First-principles data

## CoNiCu4 (P3m1), (11-20) surface, 6.2 Å film
DFT-PBEsol results
magnetization M: 0.4 μB/atom

## trigonal ordered Si0.5Ge0.25Sn0.25 (P-3m1, trigonal), neutral Si antisite on the Sn site (Si(Sn)), supercell size: 32 atoms, reference: pure elements
SCAN+rVV10 results
remark: doubtful: it includes the strain energy of another functional's geometry
ΔEf: -0.1 eV

## MgRh3In2 (Cmmm), (010) surface, 20.1 Å film
DFT (r2SCAN) results
electron work function: 4.4 eV

## monoclinic WCr5(110) (C2/m, monoclinic), 11.0 Å thick
HSE12s results
average DOS within approximately ±0.2 eV of the Fermi level: 0.526 states/eV per atom

## C40 CrSi2 (P6222), Au substituting for Si, 1 in 18
DFT (r2SCAN) results
total magnetic moment per cell: 3 μ_B
largest local magnetic moment (spin contribution): 0.927 μ_B

## rhombohedral ordered Mn3Si0.5Ge1.5 (R3m, rhombohedral)
SCAN+rVV10 results
remark: doubtful: it includes the strain energy of another functional's geometry
alloy formation enthalpy from the R-3m parent compounds Mn3Ge2 and Mn3Si2: -2.235 meV/atom

## Na4Li4HfSnO8 (P-1)
vdW-DF-C09 results
calculated band-gap energy: 2.5 eV

## tetragonal BaAl2Te4(100) (P4/nbm, tetragonal), 12.7 Å thick
HISS results
E_vac − E_VBM: 6.3 eV

## Ag4Cu3 (R3m), neutral Cu interstitial, 28-atom cell
DFT-PBEsol results
average DOS within approximately ±0.4 eV of the Fermi level: 0.283 states/eV per atom

## tetragonal ordered Mg0.25Cd0.25Zn0.5O (I-4, tetragonal), P-on-O substitution (P(O)), 1 of 16 replaced
hybrid DFT (HSE06) results
remark: doubtful
substitution energy E_sub: 5.3 eV

## rhombohedral LiSn3BiTe5(11-20) (R3m, rhombohedral), 6.6 Å thick
PET-OMAD-S (machine-learned potential) results
surface energy per unit area: 0.5 J/m^2

## rhombohedral Hf2V3Pt (R-3m, rhombohedral), neutral Pt antisite on the Hf site (Pt(Hf)), cell size N_atoms = 24
rev-vdW-DF2 results
average DOS within approximately ±0.4 eV of the Fermi level: 1.068 states/eV per atom